Computed values

At the PBE+D3(BJ) level, Hf2Pt2SSe7 (P3m1) shows a computed E_gap of 0.00 eV.
In the lab, Ge0.3Si0.7 (alloy, amorphous) shows an optical gap of 1.55 eV (film, hydrogenated (a-Si1-xGex:H), glow discharge). According to optB88-vdW, ordered Ge0.3Si0.7 (I-4m2) has a computed E_gap of 0.62 eV.